Simulation summary

Calculations on the reaction Si2H6* → SiH3SiH2* + H* on Si/Ti-terminated Ti5Si3(0001) with RPBE//rev-vdW-DF2 (remark: the program warned about an electronic state; the barrier may be too low, as DFT didn't follow the whole path; it probably has a faster way to split) yield an activation barrier from the adsorbed reactant of 0.31 eV and an energy of the transition state relative to the gas-phase reactant of -1.37 eV.

Calculations on the reaction Si2H6* + Cl* → SiH3SiH2* + HCl* on Si-terminated IrSi(011) (axes b < a < c) precovered with 8.9 Cl per nm² (1.57 nm² surface supercell) with rev-vdW-DF2 yield a Si-H distance in the transition state (breaking bond) of 1.79 Å, a H-Cl distance in the transition state (forming bond) of 1.60 Å, a magnitude of the transition state's imaginary frequency (rigid slab) of 648 cm-1, a net Bader charge on the adsorbate in the transition state of 0.02 e and a zero-point correction to the forward barrier of -0.10 eV.

Calculations on (Ca, Si) co-doped layered hexagonal AlN with 16.7% Ca and 16.7% Si on the cation sites, layers held flat (on a wurtzite-phase (0001) template at -1% epitaxial strain, single quasirandom Al32Ca8Si8N48 supercell) with r²SCAN+rVV10 yield an effective coordination number of N of 3.1 and a mean bond length of N of 1.815 Å.

Calculations on the homogeneous gas reaction in which CuI oxidatively adds CH4 to afford CuH(CH3)I with transition-state theory with Eckart tunneling on r²SCAN-D4//ωB97X-D3(BJ) (remark: the same calculation in ωB97M-V missed its lab check on rates; needs a change of spin, so may be far slower; may be far slower at low pressure; a path in another spin may be far faster) yield a log10 of the rate constant in cm³ molecule⁻¹ s⁻¹ (100 °C, triplet path, high-pressure limit) of -48.8, a log10 of the rate constant in cm³ molecule⁻¹ s⁻¹ (200 °C, triplet path, high-pressure limit) of -40.7, a log10 of the rate constant in cm³ molecule⁻¹ s⁻¹ (300 °C, triplet path, high-pressure limit) of -35.4 and a log10 of the rate constant in cm³ molecule⁻¹ s⁻¹ (400 °C, triplet path, high-pressure limit) of -31.5.

With RPBE//rev-vdW-DF2, we obtain for *(CH3)3CNH2 → *CH3C(CH2)(CH3)NH2 + *H on CO*-precovered Rh(111), 7.9 CO* nm⁻² (1.01 nm² surface supercell) an energy of the transition state less that on the clean surface, both relative to the gas of 0.60 eV.

Calculations on aqueous-phase Si-N cleavage by HF + H3PO4 in Si(NH2)F2-N(SiH3)2 (SiN cluster model) (3 extra explicit H2O, [preassociated etchant] = 1 M, associative mechanism) with LC-ωPBE-D3(BJ)/SMD//B3LYP-D4 (remark: this method missed its lab check; a structure keeps a stray imaginary mode) yield a Gibbs energy of the second intermediate relative to the separated reactants (adduct, 25 °C) of -47.3 kJ/mol.

With r²SCAN+rVV10, we obtain for m-ZrO2 (space group P21/c) with Al substituting 12.5% of the cations, 3.12% of the O sites vacant for charge compensation and the dopants clustered on adjacent sites (unstrained Zr28Al4O62 supercell) a mean Bader charge of Al of 2.59 e, a mean Bader charge of Zr of 2.68 e and a mean Bader charge of O of -1.38 e.

With r2SCAN meta-GGA, we obtain for an O atom (neighbours Ga at 1.87 Å (which has 4 O), Ga at 1.88 Å (4 O), Ga at 1.92 Å (4 O); 2.56 Å from the defect) at an O vacancy holding one H (charge +1; as H on metal; the missing O was bonded to 3 Ga; nearest metals Ga at 1.9 Å, Ga at 2.2 Å, Ga at 2.6 Å, Ga at 2.7 Å and Ga at 2.9 Å) in amorphous-phase Ga2O3 (remark: such values missed their lab check; a learned potential made the glass) a quadrupole coupling C_Q of ¹⁷O of 6.20 MHz and a field-gradient asymmetry η of 0.14.

With harmonic transition-state theory on r²SCAN+rVV10//rev-vdW-DF2, we obtain for bond scission in HCN* yielding CN* + H* on Si-terminated HfSi(210) (axes chosen so that b < c < a) (remark: the same calculation in rev-vdW-DF2 missed its lab check on barriers) a log10 of the forward rate constant in s⁻¹ (200 °C) of 4.7, a log10 of the forward rate constant in s⁻¹ (300 °C) of 6.3, a log10 of the forward rate constant in s⁻¹ (400 °C) of 7.4, a log10 of the backward rate constant in s⁻¹ (300 °C, per site at unit coverages) of 7.3 and a log10 of the reaction probability per collision from the gas (300 °C) of 0.0.

Calculations on the gas-phase dissociative ionization e⁻ + HfF(NMe2)3 → HfF(NMe2)2 + NMe2⁺ (rearranged) + 2 e⁻ with B2GP-PLYP-D3(BJ)//ωB97X-D3(BJ) (remark: not checked against measurements) yield a thermochemical threshold energy at 0 K of 9.90 eV.

Calculations on an In atom (with a share of the trapped electrons; neighbours O at 2.16, 2.22 and 2.25 Å; H at 2.29 Å; nearest metal Zn at 2.95 Å; 1.82 Å from the defect) at an O vacancy holding one H (charge -1; as H on metal; the missing O was bonded to 3 In and 1 Zn; nearest metals In at 1.8 Å, In at 2.2 Å, Zn at 2.2 Å, In at 2.3 Å and Zn at 3.7 Å) in In-Ga-Zn oxide (amorphous, 2:1:2 metal atomic ratio) with r2SCAN meta-GGA (remark: such values missed their lab check, which had only other elements; a learned potential made the glass; it may ionize in a larger cell; metals trap two of the electrons, and in HSE06 such forms are almost never as stable as charge +1) yield a quadrupole coupling C_Q of ¹¹⁵In of -232 MHz and a field-gradient asymmetry η of 0.19.

Calculations on the transition state of the gas-phase reaction MoCp2 + SiH3NHSiH3 → MoH(N(SiH3)2)Cp2 (triplet path; second reactant: a molecular model of an imide bridge; surface modeled: silicon nitride) with ωB97X-D3(BJ) yield a magnitude of the imaginary frequency of 854 cm-1, a total Hirshfeld charge on the first reactant's atoms of 0.53 e and a net spin population on the first reactant's atoms of 1.76.

With LAK on r²SCAN geometries, we obtain for an H atom (of a hydroxyl; nearest O at 1.001 and 1.60 Å; its O has Zn at 2.01 Å (which has 3 O), In at 2.17 Å (5 O)) at an O vacancy holding two H (charge +2; as one H on metal and a hydroxyl; the missing O was bonded to 3 In and 1 Zn; nearest metals Zn at 1.8 Å, In at 2.2 Å, In at 2.3 Å, In at 2.8 Å and In at 3.0 Å) in amorphous In-Zn oxide (In:Zn = 1:1) (remark: such values missed their lab check, which had only other elements; a learned potential made the glass) a quadrupole coupling C_Q of ²H of 0.185 MHz and a field-gradient asymmetry η of 0.07.

With HSE06 at r²SCAN's lattice, we obtain for a complex of substitutional C on the O site and substitutional Y on the Zr site in ordered Hf0.5Zr0.5O2 (#7) (polar orthorhombic phase, Hf and Zr in alternate (001) planes, charge +2, at a 4-fold site of O, C1 symmetry, local vibrational mode: the highest of 2) (remark: its lab check passed, but had no case like this) a harmonic wavenumber of 1102 cm-1.

With HSE06 on r²SCAN geometries, we obtain for a Ga atom (bonded to 4 O; 3.04 Å from the defect) at interstitial H (charge -1; as a hydroxyl; nearest metals Ga at 2.4 Å, Ga at 2.5 Å, Ga at 2.6 Å, Ga at 3.0 Å and In at 3.1 Å) in In-Ga-Zn oxide (amorphous, 1:4:1 metal atomic ratio) (remark: such values missed their lab check; a learned potential made the glass; metals trap two of the electrons, and in HSE06 such forms are almost never as stable as charge +1) a quadrupole coupling C_Q of ⁷¹Ga of -33.0 MHz.

Calculations on an O atom (bonded to 1 In, 1 Ga and 1 Zn; to 1 In, 1 Ga and 2 Zn without the defect; 2.54 Å from the defect) at an O vacancy (charge 0; the missing O was bonded to 2 In, 1 Ga and 1 Zn; nearest metals Ga at 1.6 Å, In at 1.9 Å, Zn at 2.3 Å, In at 2.7 Å and Ga at 3.0 Å) in amorphous In-Ga-Zn oxide (In:Ga:Zn = 1:1:2) with HSE06 on r²SCAN geometries (remark: such values missed their lab check; a learned potential made the glass; includes a lasting rearrangement of the glass) yield a quadrupole coupling C_Q of ¹⁷O of 5.44 MHz.

Calculations on the ligand-exchange reaction WCl6 + Al(N(CH3)2)3 → W(N(CH3)2)Cl5 + Al(N(CH3)2)2Cl in the gas phase with PBE0-D3(BJ)//ωB97X-D3(BJ) (remark: not checked against measurements) yield a reaction enthalpy at 298 K of -117.4 kJ/mol.

Calculations on the surface reaction Al(N(CH3)2)3Cl(ads) → Al(N(CH3)2)3(ads) + Cl(ads) on RuAl(110) with mixed Al/Ru termination with optB88-vdW//rev-vdW-DF2 (remark: this method puts whole depositions too far uphill) yield a reaction energy (each species adsorbed separately) of -0.21 eV.

With DLPNO-CCSD(T)/CBS//B3LYP-D4 plus ωB97M-V/SMD solvation, we obtain for the aqueous reaction H2O2 + Al(OH)2(NHAlCl2(H2O))(H2O) → AlCl2(OOH)(H2O) + Al(OH)2(NH2)(H2O) (undissociated molecules at 1 mol/L in pure water, no explicit solvent) (remark: checked against only a few measurements) a Gibbs energy of reaction at 25 °C of -13.0 kJ/mol.

Calculations on the aqueous reaction of the HF2⁻ ion with ZrF3-NH2 (a model cluster for the oxidised surface of zirconium nitride) that breaks the Zr–N bond (with 3 extra explicit water molecules and 1 M etchant, route where the new group first attaches to the metal) with ωB97M-V/SMD//B3LYP-D4 (remark: this method missed its lab check; the metal has fewer neighbors than in many solids, so may react far more easily than its film; the metal may hold too few waters; ωB97M-V's barriers on metals are below measured ones) yield a gas-phase electronic part of the Gibbs energy barrier at 25 °C of 65.0 kJ/mol, a continuum solvation part of the Gibbs energy barrier at 25 °C of -25.0 kJ/mol, a zero-point part of the Gibbs energy barrier at 25 °C of -1.3 kJ/mol, a thermal enthalpy part of the Gibbs energy barrier at 25 °C of -2.8 kJ/mol and an entropic (-TΔS) part of the Gibbs energy barrier at 25 °C of 6.9 kJ/mol.

Calculations on vacancy-mediated Fe diffusion in Al1 C1 Ta2 (#194) (substitutional on the Al site, paired with V_Al) with RPBE on r²SCAN geometries (remark: not checked against measurements) yield a solute-vacancy binding energy (positive if they attract) of -0.11 eV.

With r²SCAN+rVV10, we obtain for the band of the antisymmetric C-H stretch of CH3 bonded to C (3 modes per cell) at the reacting site after the step O-H* + GaEt3 → O-GaEt2* + C2H6 on hydroxylated monoclinic HfO2(-111) with terminal and bridging OH densities of 2.3 and 2.3 nm⁻² respectively (1.3 nm² supercell) (remark: not checked against measurements; the product may have lower forms) an infrared intensity (per cell, field normal to the surface) of 48 km/mol.

Calculations on a complex of substitutional Sc on the Al site and a N vacancy in wurtzite aluminum nitride (#186) (charge 0, spin 1/2, about Cs symmetry, nucleus: Sc with 4 N at 2.08 to 2.88 Å, part of the defect and with the most spin) with r²SCAN on HSE06 geometries yield a net spin on the atom (in its Voronoi cell) of 0.358 electrons.

Calculations on the etch step CF3I(g) → CF3 (on 1 O) + I (on 1 Al), with the surface's O-Al and O-Al formed (CF3I breaking its C-I bond) on pristine α-Al2O3(0001) (1.37 nm² supercell) with r²SCAN+rVV10 (remark: the saddle may be that of another motion; charges from the smooth valence density) yield a total Bader charge of the atoms that came from the gas (at the transition state) of -0.01 e.